Computed values

DFT (PBEsol) gives Ge2PdYZn (#119) an ab-plane ρ × λ of 20.50 10⁻¹⁶ Ω m², a c-axis resistivity scaling figure of merit (ρ_0λ) of 25.29 10⁻¹⁶ Ω m², a Poisson's ratio (Hill) of 0.297, a longitudinal wave velocity of the polycrystalline aggregate of 4.857 km/s, a transverse acoustic velocity v_T in polycrystalline form of 2.611 km/s and a Debye temperature Θ_D from the average sound velocity of 333.9 K.
hybrid DFT (HSE06) predicts that ordered Mg0.75Zn0.25O (#12) (under 6 GPa pressure) has a calculated direct band gap of 5.916 eV.